{"formula": "Tl2SnSb2Se6", "sg": "P-3", "xc": "r²SCAN+rVV10", "static dielectric constant": 21}
{"formula": "Fr2NaAsI6", "sg": "#225", "xc": "r²SCAN+rVV10", "static dielectric constant": 11}
{"formula": "ZrTi2S6", "sg": "#162", "xc": "r2SCAN", "static dielectric constant": 77}
{"formula": "calcite-type ScBO3", "sg": "#167", "xc": "r2SCAN", "static dielectric constant": 13}
{"formula": "LaMgCuP2", "sg": "#156", "xc": "r2SCAN", "static dielectric constant": 20}
{"formula": "Ra2SrI6", "sg": "#189", "xc": "r²SCAN+rVV10", "static dielectric constant": 10}
{"formula": "PdGeS", "sg": "#29", "xc": "r2SCAN", "static dielectric constant": 29}
{"formula": "Sr3TeO6", "sg": "#148", "xc": "r2SCAN", "static dielectric constant": 14}
{"formula": "NaBiSn2Te4", "sg": "#166", "xc": "r²SCAN+rVV10", "static dielectric constant": 77}
{"formula": "LaZnPO", "sg": "#129", "xc": "r2SCAN", "static dielectric constant": 24}
{"formula": "SrCuSeF", "sg": "#129", "xc": "r2SCAN", "static dielectric constant": 12}
{"formula": "LiAlO2", "sg": "P41212", "xc": "r²SCAN+rVV10", "static dielectric constant": 6}
{"formula": "KLaPdO3", "sg": "#12", "xc": "r²SCAN+rVV10", "static dielectric constant": 13}
{"formula": "K2TiO3", "sg": "#63", "xc": "r²SCAN+rVV10", "static dielectric constant": 12}
{"formula": "UB2O6", "sg": "C2/c", "xc": "r²SCAN+rVV10", "static dielectric constant": 7}
{"formula": "MgBeBr4", "sg": "Cmcm", "xc": "r2SCAN", "static dielectric constant": 8}